Computed values

* monoclinic hafnium(IV) oxide (P2_1/c, No. 14), As_{O}, 4-coordinate O site, mean O–Hf bond length 2.20 Å, spin-only moments 0 μB (charge +5) and 1 μB (charge +4), charge +5 in a higher-lying local minimum: r2SCAN meta-GGA (remark: it has rearranged away from the named sites; one charge is never the lowest (negative U); an unsure charge correction; such values missed their lab check) Franck–Condon shift dFC in charge state +5, from the geometry of charge state +4 1.27 eV, electron–phonon coupling strength (Huang–Rhys factor) in charge state +5, from the geometry of charge state +4 47, energy of the effective phonon mode at charge +5, 1D configuration coordinate for the +5/+4 transition 22 meV, Franck–Condon shift dFC in charge state +4, from the geometry of charge state +5 2.56 eV, electron–phonon coupling strength (Huang–Rhys factor) in charge state +4, from the geometry of charge state +5 110, energy of the effective phonon mode at charge +4, 1D configuration coordinate for the +5/+4 transition 22 meV